Simulation summary

trigonal gadolinium oxyselenide (Gd<sub>2</sub>O<sub>2</sub>Se) in P-3m1, under uniaxial strain of +0.75% in the [0001] direction; DFT-HSE06; maximum local spin moment 6.872 Bohr magnetons